formula	system	functional	remark	result
gas-phase reaction Sn(NMe2)(OiPr)3 → Sn(OiPr)3 + NMe2	-	a collision-limit estimate on r2SCAN-D4//PBE0-D3(BJ)	not checked against measurements	log10 of the upper-bound first-order rate constant (s⁻¹) in the high-pressure limit at 200 °C -3.3; log10 of the upper-bound first-order rate constant (s⁻¹) in the high-pressure limit at 300 °C 0.7; log10 of the upper-bound first-order rate constant (s⁻¹) in the high-pressure limit at 400 °C 3.5
the gas-phase reaction [Li(OtBu)]2 → 2 Li(OtBu)	-	a collision-limit estimate on PBE0-D3(BJ)	not checked against measurements	log10 of the upper-bound first-order rate constant (s⁻¹) in the high-pressure limit at 200 °C -9.8; log10 of the upper-bound first-order rate constant (s⁻¹) in the high-pressure limit at 300 °C -5.0; log10 of the upper-bound first-order rate constant (s⁻¹) in the high-pressure limit at 400 °C -1.6
gas-phase reaction B(NH2)(NMe2)2 → B(NH2)(NMe2) + NMe2	-	a collision-limit estimate on PBE0-D3(BJ)	not checked against measurements	log10 of the upper-bound first-order rate constant (s⁻¹) in the high-pressure limit at 200 °C -27.7; log10 of the upper-bound first-order rate constant (s⁻¹) in the high-pressure limit at 300 °C -19.4; log10 of the upper-bound first-order rate constant (s⁻¹) in the high-pressure limit at 400 °C -13.5
gas-phase reaction YCl3(PMe3) → YCl3 + PMe3	-	a collision-limit estimate on ωB97M(2)//PBE0-D3(BJ)	not checked against measurements	log10 of the upper-bound first-order rate constant (s⁻¹) in the high-pressure limit at 200 °C 2.4; log10 of the upper-bound first-order rate constant (s⁻¹) in the high-pressure limit at 300 °C 5.2; log10 of the upper-bound first-order rate constant (s⁻¹) in the high-pressure limit at 400 °C 7.1
gas-phase reaction Ti(NCO)4 → Ti(NCO)3 + NCO	-	a collision-limit estimate on CCSD(T)//PBE0-D3(BJ)	not checked against measurements	log10 of the upper-bound first-order rate constant (s⁻¹) in the high-pressure limit at 200 °C -25.5; log10 of the upper-bound first-order rate constant (s⁻¹) in the high-pressure limit at 300 °C -17.6; log10 of the upper-bound first-order rate constant (s⁻¹) in the high-pressure limit at 400 °C -12.1
gas-phase reaction GeCl4(PMe3) → GeCl4 + PMe3	-	a collision-limit estimate on CCSD(T)//PBE0-D3(BJ)	not checked against measurements; at the collision or kT/h limit	log10 of the upper-bound first-order rate constant (s⁻¹) in the high-pressure limit at 200 °C 13.0
gas-phase reaction Ir(dmap)3 → Ir(dmap)2 + dmap	dmap: 1-dimethylamino-2-propoxo	a collision-limit estimate on PBE0-D3(BJ)	not checked against measurements; the functionals disagree widely	log10 of the upper-bound first-order rate constant (s⁻¹) in the high-pressure limit at 200 °C 1.3; log10 of the upper-bound first-order rate constant (s⁻¹) in the high-pressure limit at 300 °C 5.0; log10 of the upper-bound first-order rate constant (s⁻¹) in the high-pressure limit at 400 °C 7.7
gas-phase reaction Si(SiCl3)(NMe2)3 → Si(NMe2)3 + SiCl3	-	a collision-limit estimate on PBE0-D3(BJ)	not checked against measurements	log10 of the upper-bound first-order rate constant (s⁻¹) in the high-pressure limit at 200 °C -17.3; log10 of the upper-bound first-order rate constant (s⁻¹) in the high-pressure limit at 300 °C -10.7; log10 of the upper-bound first-order rate constant (s⁻¹) in the high-pressure limit at 400 °C -6.1
gas-phase reaction Re(CF3)(CO)5 → Re(CF3)(CO)4 + CO	-	a collision-limit estimate on ωB97M-V//PBE0-D3(BJ)	not checked against measurements	log10 of the upper-bound first-order rate constant (s⁻¹) in the high-pressure limit at 200 °C -0.7; log10 of the upper-bound first-order rate constant (s⁻¹) in the high-pressure limit at 300 °C 2.5; log10 of the upper-bound first-order rate constant (s⁻¹) in the high-pressure limit at 400 °C 4.7
gas-phase reaction CoCp(CO)(PEt3) → CoCp(CO) + PEt3	-	a collision-limit estimate on CCSD(T)//PBE0-D3(BJ)	not checked against measurements; a large T1 diagnostic	log10 of the upper-bound first-order rate constant (s⁻¹) in the high-pressure limit at 200 °C -1.2; log10 of the upper-bound first-order rate constant (s⁻¹) in the high-pressure limit at 300 °C 2.6; log10 of the upper-bound first-order rate constant (s⁻¹) in the high-pressure limit at 400 °C 5.3
the gas-phase reaction MgCl(NCO) → MgCl + NCO	-	a collision-limit estimate on ωB97M-V//PBE0-D3(BJ)	not checked against measurements	log10 of the upper-bound first-order rate constant (s⁻¹) in the high-pressure limit at 200 °C -32.7; log10 of the upper-bound first-order rate constant (s⁻¹) in the high-pressure limit at 300 °C -23.8; log10 of the upper-bound first-order rate constant (s⁻¹) in the high-pressure limit at 400 °C -17.6
gas-phase reaction ZnCl(NEtMe) → ZnCl + NEtMe	-	a collision-limit estimate on r2SCAN-D4//PBE0-D3(BJ)	not checked against measurements	log10 of the upper-bound first-order rate constant (s⁻¹) in the high-pressure limit at 200 °C -10.4; log10 of the upper-bound first-order rate constant (s⁻¹) in the high-pressure limit at 300 °C -5.3; log10 of the upper-bound first-order rate constant (s⁻¹) in the high-pressure limit at 400 °C -1.8
gas-phase reaction TaF4(NEtMe) → TaF4 + NEtMe	-	a collision-limit estimate on r2SCAN-D4//PBE0-D3(BJ)	not checked against measurements	log10 of the upper-bound first-order rate constant (s⁻¹) in the high-pressure limit at 200 °C -18.1; log10 of the upper-bound first-order rate constant (s⁻¹) in the high-pressure limit at 300 °C -11.5; log10 of the upper-bound first-order rate constant (s⁻¹) in the high-pressure limit at 400 °C -6.9
the gas-phase reaction Y(Me-amd)3 → Y(Me-amd)2 + Me-amd	Me-amd: N,N'-dimethylacetamidinato	a collision-limit estimate on ωB97M-V//PBE0-D3(BJ)	not checked against measurements	log10 of the upper-bound first-order rate constant (s⁻¹) in the high-pressure limit at 200 °C -33.5; log10 of the upper-bound first-order rate constant (s⁻¹) in the high-pressure limit at 300 °C -24.2; log10 of the upper-bound first-order rate constant (s⁻¹) in the high-pressure limit at 400 °C -17.6
the gas-phase reaction BCl2(OH) → BCl(OH) + Cl	-	a collision-limit estimate on r2SCAN-D4//PBE0-D3(BJ)	not checked against measurements	log10 of the upper-bound first-order rate constant (s⁻¹) in the high-pressure limit at 200 °C -36.9; log10 of the upper-bound first-order rate constant (s⁻¹) in the high-pressure limit at 300 °C -27.5; log10 of the upper-bound first-order rate constant (s⁻¹) in the high-pressure limit at 400 °C -20.9
gas-phase reaction CoCp(CO)(thf) → CoCp(CO) + THF	thf: tetrahydrofuran	a collision-limit estimate on ωB97M(2)//PBE0-D3(BJ)	not checked against measurements; a ground state's spin is unsure; at the collision or kT/h limit	log10 of the upper-bound first-order rate constant (s⁻¹) in the high-pressure limit at 200 °C 13.0